Simulation summary

formula, space group, system, method, remark, result
Li2Mg, "Cmcm, no. 63", -, GGA-PBE, -, a-axis lattice constant 4.887 angstrom; b lattice parameter 10.27 angstrom; unit-cell edge length c 4.896 angstrom
TaMoSTe3, "P3m1, no. 156", "bismuth atom occupying a tellurium lattice site (site 3 of 3), 8.33% Bi substitution", rev-vdW-DF2, -, a-axis lattice constant 3.497 angstrom; unit-cell edge length c 13.70 angstrom; mean distance between the dopant and its 3 nearest neighbours 2.901 angstrom; ΔV/V (per-atom volumes) -0.206 %
WMoS3Se, "P3m1, no. 156", "chlorine atom occupying a sulfur lattice site (site 5 of 6), 1/18 substitution", PBE+D3(BJ), -, a-axis lattice constant 3.181 angstrom; unit-cell edge length c 24.54 angstrom; mean distance between the dopant and its 3 nearest neighbours 2.525 angstrom; ΔV/V (per-atom volumes) -0.146 %
SnSi7C6Ge2, Pm, -, r²SCAN, -, a-axis lattice constant 5.852 angstrom; b lattice parameter 3.270 angstrom; unit-cell edge length c 11.21 angstrom
Ge2Sn3SiN8, Pm, "Al substituting for Sn (site 2 of 3), 1 in 6", GGA-PBEsol, -, a-axis lattice constant 8.422 angstrom; b lattice parameter 3.183 angstrom; unit-cell edge length c 8.299 angstrom; mean distance between the dopant and its 4 nearest neighbours 1.866 angstrom; ΔV/V (per-atom volumes) -1.251 %
BiSbTe3, "R3m, no. 160", -, PBE+D3(BJ), -, a-axis lattice constant 4.329 angstrom; unit-cell edge length c 30.10 angstrom; theoretical density 7.278 g cm⁻³; mean NN distance 3.062 angstrom; average interlayer spacing 10.03 angstrom
Mg2ZnSTe2, "P3m1, no. 156", -, GGA-PBE, -, a-axis lattice constant 4.335 angstrom; unit-cell edge length c 10.77 angstrom; theoretical density 3.801 g cm⁻³; mean NN distance 2.603 angstrom; minimum distance between any two atoms 2.449 angstrom
ordered In0.5Ga0.5N, "P3m1, no. 156", -, GGA-PBE, -, a-axis lattice constant 3.398 angstrom; unit-cell edge length c 16.69 angstrom
La2C2IBr, -, two-dimensional (2D) nanosheet, GGA-PBEsol, -, a-axis lattice constant 4.064 angstrom; b lattice parameter 7.463 angstrom; distance between the outermost atomic planes 7.073 angstrom
HfZrTi2S8, Pm, -, GGA-PBEsol, -, a-axis lattice constant 6.390 angstrom; b lattice parameter 3.648 angstrom; unit-cell edge length c 9.854 angstrom
Rh3Co7, "P3m1, no. 156", -, r²SCAN, -, a-axis lattice constant 2.588 angstrom; unit-cell edge length c 20.49 angstrom
Ni4TiGeO8, "F-43m, no. 216", "nitrogen atom occupying an oxygen lattice site (next to 1 Ge), 12.5% N substitution", GGA-PBEsol, not the ground state, a-axis lattice constant 8.204 angstrom; average nearest-neighbor distance at the doped site 1.879 angstrom; ΔV/V (per-atom volumes) -1.045 %